{"formula": "Ga2AsSb", "sg": "Pmm2", "xc": "DFT-PBEsol", "remark": "without LO-TO splitting", "highest zone-center phonon [cm⁻¹]": 253}
{"formula": "LaPd2Al", "sg": "R-3m, no. 166", "xc": "hybrid DFT (HSE06)", "remark": "without LO-TO splitting", "highest zone-center phonon [cm⁻¹]": 276}
{"formula": "NbMoSi4", "sg": "C2/m, no. 12", "case": "under an applied pressure of 6 GPa", "xc": "SevenNet-l3i5 (machine-learned potential)", "remark": "without LO-TO splitting", "highest zone-center phonon [cm⁻¹]": 473}
{"formula": "RbAlSe2", "sg": "I4/mcm, no. 140", "xc": "DFT-PBEsol", "remark": "without LO-TO splitting", "highest zone-center phonon [cm⁻¹]": 395}
{"formula": "BaAu2Cu3", "sg": "P6/mmm, no. 191", "xc": "PET-OMat-S (machine-learned potential)", "remark": "without LO-TO splitting", "highest zone-center phonon [cm⁻¹]": 198}
{"formula": "Li3PTe4", "sg": "I-42m", "xc": "DFT (LDA)", "remark": "without LO-TO splitting", "highest zone-center phonon [cm⁻¹]": 412}
{"formula": "Sc3In2YN6", "sg": "P2/m, no. 10", "xc": "DFT-PBEsol", "remark": "without LO-TO splitting", "highest zone-center phonon [cm⁻¹]": 632}
{"formula": "Fe3Ge", "sg": "Pm-3m, no. 221", "case": "+1.6% isotropic strain within the (001) plane", "xc": "hybrid DFT (HSE06)", "remark": "without LO-TO splitting", "highest zone-center phonon [cm⁻¹]": 294}
{"formula": "SrInGe", "sg": "C2/m, no. 12", "xc": "DFT-PBEsol", "remark": "without LO-TO splitting", "highest zone-center phonon [cm⁻¹]": 167}
{"formula": "Ti6O", "sg": "P-31m", "case": "-1% biaxial strain in the (11-20) plane", "xc": "SevenNet-l3i5 (machine-learned potential)", "remark": "without LO-TO splitting", "highest zone-center phonon [cm⁻¹]": 432}
{"formula": "ScGaAlN3", "sg": "P63mc", "xc": "DFT (r2SCAN)", "remark": "without LO-TO splitting", "highest zone-center phonon [cm⁻¹]": 790}
{"formula": "In3Al3NP5", "sg": "P3m1, no. 156", "case": "+1.5% strain along [1-100], no Poisson relaxation", "xc": "CHGNet 0.3.0 (machine-learned potential)", "remark": "without LO-TO splitting", "highest zone-center phonon [cm⁻¹]": 349}
{"formula": "VIr3", "sg": "Pm-3m, no. 221", "case": "under an applied pressure of 9 GPa", "xc": "BEEF-vdW", "remark": "without LO-TO splitting", "highest zone-center phonon [cm⁻¹]": 188}
{"formula": "La2Ir2Ni", "sg": "Immm", "case": "+1.5% biaxial strain in the (001) plane", "xc": "hybrid DFT (HSE06)", "remark": "without LO-TO splitting", "highest zone-center phonon [cm⁻¹]": 224}
{"formula": "Rh7Ga", "sg": "Fm-3m", "xc": "GFN1-xTB (tight binding)", "remark": "without LO-TO splitting", "highest zone-center phonon [cm⁻¹]": 256}
{"formula": "Ba2In6BiSb", "sg": "Amm2, no. 38", "xc": "DFT-PBEsol", "remark": "without LO-TO splitting", "highest zone-center phonon [cm⁻¹]": 150}